amorphous Si3N4 with 4.3 NH2 and 4.3 NH per 100 Å² of surface, bis(cyclopentadienyl)ruthenium adsorbed on a full inhibitor layer of acetylacetone (enol) (bound by Hacac + NH2* → C5H7O2* + NH3; 3.4 per nm²), at a gas pressure of 10 Pa, in a 1.16 nm² simulation cell by transition-state theory on HSE06-D3(BJ)//r2SCAN+rVV10 (remark: not checked against measurements; one patch of a glass that a learned potential made; the slab has a lower form; with estimated vibrations) -> log10 θ_mol,eq (fractional, non-reactive) at 250 °C -7.2